Calculated properties

At the HSE06 on r2SCAN geometries level, an O atom (bonded to 1 In, 1 Ga and 1 Zn; 2.84 Å from the defect) at an O vacancy holding one H (charge +1; as H on metal; the missing O was bonded to 2 In, 1 Ga and 1 Zn; nearest metals In at 2.0 Å, Zn at 2.1 Å, Ga at 2.2 Å, In at 2.8 Å and Zn at 3.2 Å) in non-crystalline InGaZnO$_{4}$ (remark: such values missed their lab check; a learned potential made the glass) shows a ¹⁷O quadrupolar coupling constant C_Q of 5.15 MHz.